{"formula": "magnesia", "sg": "Fm3̄m, #225", "case": "O interstitial, charge -1, spin 1/2, about D3d symmetry, nucleus: Mg with 6 O at 2.11 to 2.17 Å, 2.63 Å from the atom with the most spin, mean of 2 alike", "xc": "HSE", "remark": "this charge is never the stable one", "quadrupole coupling eQVzz/h of ²⁵Mg [MHz]": 2.47, "field-gradient asymmetry η": 0.00, "net spin on the atom (in its Voronoi cell) [electrons]": 0.003}